{"compound": "beta-Ga2O3", "system": "K substituting for Ga, Ga site with 6 O ligands, mean bond length 2.00 Å, net spin moment 0 μB when the charge is 0 and 1 μB when it is -1", "method": "DD-r2SCAN", "remark": "a lower electronic state was found; one charge is never the lowest (negative U); from an extrapolated curve; such values missed their lab check", "reorganization energy in charge state -1, from the optimized geometry of charge state 0 [eV]": 4.71}
{"compound": "monoclinic ZrO2", "system": "Cl substituting for O, O site with 3 Zr ligands, mean bond length 2.09 Å, net spin moment 1 μB when the charge is +2 and 0 μB when it is +1", "method": "r²SCAN", "remark": "one charge is never the lowest (negative U); one charge would lose its carrier to a band; from an extrapolated curve; such values missed their lab check", "reorganization energy in charge state +2, from the optimized geometry of charge state +1 [eV]": 0.80, "S (q = +2, from the q = +1 geometry)": 27}
{"compound": "HfO2", "space_group": "Pca21", "system": "W on Hf's site, net spin 2 μB at charge -2 and 1 μB at charge -3", "method": "HISS", "remark": "one charge is never the lowest (negative U); such values missed their lab check", "reorganization energy in charge state -2, from the optimized geometry of charge state -3 [eV]": 1.41, "S (q = -2, from the q = -3 geometry)": 64, "effective phonon frequency ħΩ for charge state -2 in the -2/-3 configuration coordinate diagram [meV]": 19, "reorganization energy in charge state -3, from the optimized geometry of charge state -2 [eV]": 1.47, "S (q = -3, from the q = -2 geometry)": 71, "effective phonon frequency ħΩ for charge state -3 in the -2/-3 configuration coordinate diagram [meV]": 17}
{"compound": "cubic In2O3", "system": "Te substituting for O, total spin moment of 0 μB in the +6 charge state and 1 μB in the +5 charge state, with a metastable structure in the +6 charge state", "method": "HISS", "remark": "it has rearranged away from the named sites; a lower state was found; one charge is never the lowest (negative U); an unsure charge correction; such values missed their lab check", "reorganization energy in charge state +6, from the optimized geometry of charge state +5 [eV]": 1.78}
{"compound": "zinc-blende GaAs", "space_group": "F-43m", "system": "O–vacancy defect pair (O_{As}–V_{As}), total spin moment of 0 μB in the +2 charge state and 1 μB in the +1 charge state, with a metastable structure in the +2 charge state", "method": "DD-r2SCAN", "remark": "one charge is never the lowest (negative U); such values missed their lab check", "reorganization energy in charge state +2, from the optimized geometry of charge state +1 [eV]": 0.53, "reorganization energy in charge state +1, from the optimized geometry of charge state +2 [eV]": 0.41}
{"compound": "HfZrO4", "space_group": "Pc", "system": "Si substituting for Hf, total spin moment of 0 μB in the 0 charge state and 1 μB in the -1 charge state, with a metastable structure in the -1 charge state", "method": "DD-r2SCAN", "remark": "it has rearranged away from the named sites; such values missed their lab check", "reorganization energy in charge state 0, from the optimized geometry of charge state -1 [eV]": 1.11, "S (q = 0, from the q = -1 geometry)": 24, "effective phonon frequency ħΩ for charge state 0 in the 0/-1 configuration coordinate diagram [meV]": 39, "effective phonon frequency ħΩ for charge state -1 in the 0/-1 configuration coordinate diagram [meV]": 37}
{"compound": "beta-Si3N4", "system": "C–Ti defect pair (C_{Si}–Ti_{Si}), total spin moment of 1 μB in the -1 charge state and 0 μB in the -2 charge state, with a metastable structure in the -2 charge state", "method": "HISS", "remark": "it has rearranged away from the named sites; a lower electronic state was found; such values missed their lab check", "reorganization energy in charge state -1, from the optimized geometry of charge state -2 [eV]": 2.34, "reorganization energy in charge state -2, from the optimized geometry of charge state -1 [eV]": 1.63}
{"compound": "4H-SiC", "system": "As–Cl defect pair (As_{Si}–Cl_{C}), on the hexagonal C and hexagonal Si sites, net moment 1 μB at charge +1 and 0 μB at charge 0", "method": "r²SCAN", "remark": "depends on the cell's size; such values missed their lab check", "reorganization energy in charge state +1, from the optimized geometry of charge state 0 [eV]": 0.44, "S (q = +1, from the q = 0 geometry)": 7.4, "effective phonon frequency ħΩ for charge state +1 in the +1/0 configuration coordinate diagram [meV]": 52, "reorganization energy in charge state 0, from the optimized geometry of charge state +1 [eV]": 0.29, "S (q = 0, from the q = +1 geometry)": 4.7, "effective phonon frequency ħΩ for charge state 0 in the +1/0 configuration coordinate diagram [meV]": 51}